First-principles data

r2SCAN run on ordered RhIn0.5Al0.5 (#123) finished: V/N = 14.8 Å³/atom